Pt lattice-matched in-plane to an Ta(110) substrate by PBEsol (remark: the same calculation in r2SCAN+rVV10 missed its lab check on wetting) -> wetting energy per atom for monolayer 1 (relative to unstrained bulk metal, negative if wetting is favorable) -1.21 eV, incremental formation energy per atom of layer 2 vs. unstrained bulk metal 0.40 eV, incremental formation energy per atom of layer 3 vs. unstrained bulk metal 0.23 eV, areal energy cost of depositing the first monolayer from the bulk metal (negative if favorable) -2.54 J/m², energy per atom to bury the first monolayer beneath the top substrate layer 0.61 eV
C₃-back-bonded Si dangling bond near the polar-face interfaces of nitrided SiO<sub>2</sub> with 4H-SiC, 0.7 Å into the 4H-SiC from interface 1, the Si face, (0001), of 4H-SiC against nitrided SiO2, total charge 0, reaction: Si• + HF → Si-F + H by r2SCAN (remark: one path at one site in one model; the reactants have a lower arrangement; not checked against measurements) -> IS energy referenced to the separated reactants, neutral dangling bond and gas-phase HF -0.03 eV
Ga adatom on a free-standing 1T-SnS<sub>2</sub> monolayer containing a single top-layer S vacancy by HSE06+rVV10 on r2SCAN+rVV10 geometries (remark: not checked against measurements; from below, a trap on the path costs more to leave) -> through-sheet diffusion barrier from above, starting at the landing site 0.91 eV, penetration barrier from below, relative to the landing site 1.09 eV
TiSi (space group Pnma, no. 62), Si<sub>i</sub> by PBEsol (remark: not checked against measurements) -> effective energy of formation of the defect at 300 °C, stoichiometric crystal 4.16 eV